First-principles data

Crystal  Symmetry  System  Method  Remark  Result
In7N3P3As  Cm  -  DFT-PBEsol  -  density of states within about 0.4 eV of the Fermi energy 0.051 states/eV per atom; G<sub>H</sub> 34.90 GPa; aggregate Young's modulus Y (VRH) 92.10 GPa; ν (Hill average) 0.319; empirically estimated Vickers hardness 5.270 GPa
Zn<sub>10</sub>AuPt<sub>4</sub>  C2/m  Au<sub>Pt</sub> (q = 0) (site 1 of 2), 45 atoms/cell  r2SCAN+SOC  -  density of states within about 0.4 eV of the Fermi energy 0.314 states/eV per atom
Y2Hf4C3N3  P2/m  -  DFT-HSE06  -  density of states within about 0.4 eV of the Fermi energy 0.121 states/eV per atom
Zr<sub>5</sub>Si<sub>3</sub>N  P6<sub>3</sub>/mcm  Hf<sub>Zr</sub> (8-fold site), 1 in every 20 substituted  DFT-PBEsol  -  density of states within about 0.4 eV of the Fermi energy 0.437 states/eV per atom
Ni<sub>2</sub>VSi<sub>3</sub>  R3m  Si<sub>Ni</sub> (q = 0) (next to 5 Si and 3 V), 24 atoms/cell  DFT-PBEsol  -  density of states within about 0.4 eV of the Fermi energy 0.569 states/eV per atom
NiPtCa<sub>2</sub>N  P4/mmm  -  DFT-HSE06  -  density of states within about 0.4 eV of the Fermi energy 0.290 states/eV per atom
In<sub>5</sub>PdZr  P4/mmm  Ni<sub>Pd</sub>, 1 in every 4 substituted  DFT-PBEsol  -  density of states within about 0.4 eV of the Fermi energy 0.484 states/eV per atom
YbB2  P6/mmm  neutral Yb vacancy, 54-atom cell  OFR2  -  density of states within about 0.4 eV of the Fermi energy 0.360 states/eV per atom
Ga<sub>3</sub>Zn<sub>4</sub>CuLa<sub>2</sub>  C222  In<sub>Zn</sub> (site 3 of 3), 1 in every 12 substituted  DFT-HSE06  -  density of states within about 0.4 eV of the Fermi energy 0.340 states/eV per atom
Al<sub>2</sub>CuO<sub>4</sub> spinel  -  Be<sub>Cu</sub>, 1 in every 4 substituted  DFT-r2SCAN  -  density of states within about 0.4 eV of the Fermi energy 0.286 states/eV per atom; spin polarization P close to the Fermi level -95.71 %; net spin magnetic moment per cell 3 μB; max. atomic spin moment m<sub>s</sub> 0.722 μB
6R-TaSe<sub>2</sub>  -  As<sub>Ta</sub> (site 2 of 2), 1 in every 8 substituted  rVV10  -  density of states within about 0.4 eV of the Fermi energy 0.393 states/eV per atom
CdPdLa  P31m  Li<sub>Pd</sub> (next to 3 Cd and 6 La), 1 in every 9 substituted  MS-PBEl  -  density of states within about 0.4 eV of the Fermi energy 0.716 states/eV per atom
AuPd<sub>3</sub>Ca  Imma  -  DFT-HSE06  -  density of states within about 0.4 eV of the Fermi energy 0.338 states/eV per atom
Cr<sub>3</sub>Ca<sub>2</sub>O<sub>8</sub>  C2/m  Cr<sub>Ca</sub> (q = 0), 26 atoms/cell  DFT-HSE06  -  density of states within about 0.4 eV of the Fermi energy 0.076 states/eV per atom; spin polarization P close to the Fermi level 100 %; net spin magnetic moment per cell 16 μB; max. atomic spin moment m<sub>s</sub> 2.579 μB
BiRh<sub>4</sub>Sr<sub>2</sub>Sb<sub>3</sub>  C222  -  DFT-HSE06  -  density of states within about 0.4 eV of the Fermi energy 0.540 states/eV per atom
SnPtCa  P31m  -  rev-vdW-DF2  -  density of states within about 0.4 eV of the Fermi energy 0.480 states/eV per atom
Ir7Si  Fm-3m  neutral Si vacancy, 32-atom cell  HSEsol  doubtful: the k-mesh, or the interpolation on it, may be too coarse  density of states within about 0.4 eV of the Fermi energy 0.573 states/eV per atom
RhIrBaO<sub>6</sub>  P312  F<sub>i</sub> (q = 0), 27 atoms/cell  LAK  -  density of states within about 0.4 eV of the Fermi energy 0.480 states/eV per atom
Sn<sub>2</sub>Si<sub>6</sub>C<sub>5</sub>Ge<sub>3</sub>  Pm  Ge<sub>Sn</sub> (q = 0) (next to 2 C), 32 atoms/cell  HISS  -  density of states within about 0.4 eV of the Fermi energy 0.099 states/eV per atom
Ni<sub>3</sub>TiGe<sub>2</sub>  P6<sub>3</sub>/mmc  Mn<sub>Ti</sub>, 1 in every 6 substituted  r2SCAN+rVV10  -  density of states within about 0.4 eV of the Fermi energy 0.655 states/eV per atom; spin polarization P close to the Fermi level -3.92 %; net spin magnetic moment per cell 4.627 μB; max. atomic spin moment m<sub>s</sub> 3.985 μB
Ba7Au2In2  C2/m  neutral Ba vacancy (site 1 of 3), 33-atom cell  DFT-r2SCAN  doubtful: the average over energy may be far from the value at the Fermi level itself, and can even change the other way  density of states within about 0.4 eV of the Fermi energy 0.981 states/eV per atom
Hf4VC5  I4/mmm  neutral V vacancy, 50-atom cell  DFT-r2SCAN  -  density of states within about 0.4 eV of the Fermi energy 0.173 states/eV per atom
InHf<sub>4</sub>Te<sub>8</sub>  R-3m  V<sub>Hf</sub> (q = 0) (site 2 of 2), 26 atoms/cell  DFT-PBEsol  -  density of states within about 0.4 eV of the Fermi energy 0.384 states/eV per atom
InBi  P4/nmm  Mn substituting for In, 1 in 16  BLYP  doubtful  density of states within about 0.4 eV of the Fermi energy 0.418 states/eV per atom
TiSn2TaS8  -  neutral S vacancy (next to 2 Sn and 1 Ti) in a sheet, 36-atom cell  r2SCAN+SOC  -  density of states within about 0.4 eV of the Fermi energy 0.137 states/eV per atom
Co<sub>2</sub>HfB<sub>2</sub>  I4/mmm  F<sub>B</sub>, 1 in every 10 substituted  HISS  -  density of states within about 0.4 eV of the Fermi energy 0.234 states/eV per atom
GeSi<sub>6</sub>C  Amm2  Bi<sub>Ge</sub>, 1 in every 4 substituted  DFT-r2SCAN  -  density of states within about 0.4 eV of the Fermi energy 0.116 states/eV per atom
BaCu2Ge  C2/m  -  MS1  -  density of states within about 0.4 eV of the Fermi energy 0.400 states/eV per atom
ordered Sn<sub>0.5</sub>Ge<sub>0.5</sub>  Cm  Bi<sub>Ge</sub> (site 4 of 4), 1 in every 16 substituted  SOGGA  -  density of states within about 0.4 eV of the Fermi energy 0.236 states/eV per atom
AlFeMn<sub>7</sub>Ta<sub>3</sub>  P3m1  V<sub>Ta</sub> (q = 0) (next to 3 Al, 3 Fe, 9 Mn and 1 Ta), 36 atoms/cell  DFT-PBEsol  -  density of states within about 0.4 eV of the Fermi energy 1.203 states/eV per atom; spin polarization P close to the Fermi level 1.16 %; net spin magnetic moment per cell 3.424 μB; max. atomic spin moment m<sub>s</sub> 0.701 μB
Al<sub>2</sub>PtRu  P4/mmm  Au<sub>Pt</sub>, 1 in every 8 substituted  DFT-HSE06  -  density of states within about 0.4 eV of the Fermi energy 0.125 states/eV per atom
NiTi<sub>3</sub>Zr<sub>3</sub>Sb<sub>2</sub>  P31m  -  DFT-r2SCAN  -  density of states within about 0.4 eV of the Fermi energy 0.894 states/eV per atom